Computed values

Compound, Symmetry, Case, Functional, Result
LaRu2Si2N, I4/mmm, -, SCAN+rVV10, density of states within about 0.4 eV of the Fermi level 0.325 states/eV per atom
La5In3, C2/c, "neutral In vacancy (next to 2 In and 8 La), 32-atom cell", HSE12s, density of states within about 0.4 eV of the Fermi level 0.907 states/eV per atom
PdSnTeSe3, P2_1, -, PBEsol, density of states within about 0.4 eV of the Fermi level 0.309 states/eV per atom
Ti3AlC, R-3m, "Sn substituting for Al, substituted fraction x = 1/7", r2SCAN, density of states within about 0.4 eV of the Fermi level 0.693 states/eV per atom
ScPtPdNi, Pmmm, "neutral Pt-on-Sc antisite defect, simulation box of 32 atoms", r2SCAN, density of states within about 0.4 eV of the Fermi level 0.693 states/eV per atom; spin polarisation near the Fermi level -46.33 %; net spin moment of the cell 5.077 μB; largest spin moment on one atom 0.554 μB
BaPt2Al2, I4/mmm, "Pd substituting for Pt, 10% Pd", MS-PBEl, density of states within about 0.4 eV of the Fermi level 0.451 states/eV per atom
TiCuSb, I4/mmm, -, HSE06, density of states within about 0.4 eV of the Fermi level 0.436 states/eV per atom
Ba4Zn6TlGaSn8, I-42m, -, r2SCAN, density of states within about 0.4 eV of the Fermi level 0.259 states/eV per atom; energy of mixing from Ba2Zn3GaSn4 and Ba2Zn3TlSn4 in the P-4m2 structure -2.502 meV/atom